First-principles data

1. (101) surface of α-cristobalite SiO2 with 4.9 F/nm², ligand transfer F* + HI → I* + HF, which hands I to a top Si atom (originally bonded to 3 O and 1 F), cell area 1.63 nm²: r2SCAN+rVV10 new I–Si bond length in the product 2.40 Å